Calculated properties

crystal	symmetry	case	lab value	method	remark	result
Ag₃Nd₂O₆Rb₃	R3̄	-	-	HSE	4f levels left out	computed least direct gap 3.77 eV
Ge₂HoPd₂	I4/mmm	-	-	GGA-PBE	-	density 9.41 g/cm³; energy above competing phases 3 meV/atom; states at Fermi level 0.50 per eV per atom
rubidium hexafluoroantimonate	P6₃mc	-	-	GGA-PBE	-	density 2.00 g/cm³; cohesive energy 3.82 eV/atom
CuMn2Se4	Fd-3m	transition: Curie	-	PBE force theorem, mean field	-	mean-field Curie temperature by the force theorem 226 K
beta-magnesium chloride	P3̄m1	-	MgCl2 (R-3m): band gap = 9.2 eV	HSE	-	computed band gap 6.86 eV
vanadium diiodide	Pnma	-	-	r²SCAN+rVV10	-	magnetic moment 1.00 μB/atom
Cu3Zr2F17	R-3m	-	-	r²SCAN	-	density 3.68 g/cm³; energy above competing phases 60 meV/atom; cohesive energy 4.41 eV/atom
MgMnS2	P2221	-	-	r²SCAN	-	largest altermagnetic splitting 0.42 eV; mean altermagnetic splitting 0.094 eV; lead of the best altermagnetic order over the best other 8.9 meV per magnetic atom